Calculated properties

We ran HISS on a regular Si-O bond near the interface of SiO2 on Si0.5Ge0.5(001) strained to Si (0.8 Å into the amorphous SiO2 from interface 1, total charge 0, reaction: among the atoms of Si-O + H2O, a step that breaks O-H and forms Si-O, Si-O and O-H) (remark: one path at one site in one model; not checked against measurements) and found that its reaction energy ΔEr (EFS − EIS) is 1.46 eV.